Simulation summary

Cr3NiN in P-4m2
functional: SevenNet-l3i5 (machine-learned potential)
remark: doubtful
shear modulus (Hill average): 67.97 GPa
Young's modulus (Hill average): 192.3 GPa
elastic constant C11: 545.1 GPa
elastic constant C12: 289.5 GPa
elastic constant C44: 43.27 GPa
highest zone-centre vibration of the computed cell: 633.9 cm⁻¹

RbTlZn2P2 in P-3m1, trigonal
functional: PET-OMat-S (machine-learned potential)
shear modulus (Hill average): 20.58 GPa
Young's modulus (Hill average): 51.90 GPa
elastic constant C11: 94.56 GPa
elastic constant C12: 31.38 GPa
elastic constant C13: 16.27 GPa
elastic constant C33: 41.49 GPa

Hf3Pt2S7Se3 in P3m1, trigonal
functional: PET-MAD-S 1.6+D3(BJ) (machine-learned potential)
shear modulus (Hill average): 28.21 GPa
Young's modulus (Hill average): 68.87 GPa
elastic constant C11: 143.0 GPa
elastic constant C12: 32.02 GPa
elastic constant C13: 13.37 GPa
elastic constant C33: 39.97 GPa

NaCaLaBr6 in P3, trigonal
functional: MACE-MPA-0 (machine-learned potential)
shear modulus (Hill average): 11.94 GPa
Young's modulus (Hill average): 31.76 GPa
elastic constant C11: 43.64 GPa
elastic constant C12: 21.04 GPa
elastic constant C13: 27.40 GPa
elastic constant C33: 41.12 GPa

FrRbMnF5 in Pmmm
functional: PBEsol
shear modulus (Hill average): 11.69 GPa
Young's modulus (Hill average): 29.95 GPa
largest spin moment on one atom: 3.282 μB
Poisson's ratio (Hill average): 0.281
longitudinal speed of sound in a polycrystal: 2.870 km/s
transverse speed of sound in a polycrystal: 1.585 km/s

Cs2CuAuC4 in P4/mmm, tetragonal
functional: r²SCAN
shear modulus (Hill average): 13.71 GPa
Young's modulus (Hill average): 35.79 GPa
elastic constant C11: 23.95 GPa
elastic constant C12: 15.29 GPa
elastic constant C13: 0.29 GPa

SiGeO4 in I-4, tetragonal
functional: vdW-DF-cx
shear modulus (Hill average): 21.30 GPa
Young's modulus (Hill average): 53.54 GPa
elastic constant C11: 70.06 GPa
elastic constant C12: -0.03 GPa
elastic constant C13: 34.74 GPa

TiCo4Ni in F-43m, cubic
functional: MACE-MPA-0 (machine-learned potential)
shear modulus (Hill average): 81.86 GPa
Young's modulus (Hill average): 217.2 GPa
elastic constant C11: 298.2 GPa
elastic constant C12: 164.0 GPa
elastic constant C44: 93.49 GPa
Poisson's ratio (Hill average): 0.327